Ge3N4 in P31c; r2SCAN; net magnetic moment μ 0.0 μ_B/atom
orthorhombic ScNi2LiO4 in Cmmm; r²SCAN+U+rVV10; net magnetic moment μ 0.0 μ_B/atom
orthorhombic WK3AsSe3 in Pnma; r²SCANh; net magnetic moment μ 0.0 μ_B/atom
Cu2Sb-type AlMnGe; revTPSS; net magnetic moment μ 0.7 μ_B/atom; vs expt.: saturation moment per atom = 0.567 μB (Cu2Sb type)